InGa2YSc2N6 (space group Amm2) was studied in HSE06 (remark: doubtful: it includes the strain energy of another functional's geometry), where its energy relative to the composition-weighted average of InGa$_{2}$Sc$_{3}$N$_{6}$ and InGa$_{2}$Y$_{3}$N$_{6}$ in their Amm2 forms equals 12.51 meV/atom.

Within PET-OMat-S (machine-learned potential), InGa2Y2ScN6 (space group Amm2) (remark: doubtful: the cell and its end members may not have kept one structure) is found to have an energy relative to the composition-weighted average of InGa$_{2}$Sc$_{3}$N$_{6}$ and InGa$_{2}$Y$_{3}$N$_{6}$ in their Amm2 forms of -4.317 meV/atom.